Simulation summary

At the MACE-MPA-0 (machine-learned potential) level, ordered In0.5Al1.5O3 in R3 shows a C44 of 98.88 GPa.
In experiments on Mg (P63/mmc), the bulk modulus is 34 GPa (polycrystal, 298 K, approximate). At the DFT (PBE) level, hcp Mg in P63/mmc shows a bulk modulus K of 36 GPa.
According to optB88-vdW, a two-dimensional (2D) nanosheet of BiSbBr6 in R3 (2 layers) has an electron affinity (EA) of 4.7 eV.
According to r2SCAN+rVV10, a two-dimensional (2D) nanosheet of PbAs2Se2Te2 in R-3m (1 layer) has an electron affinity (EA) of 4.4 eV.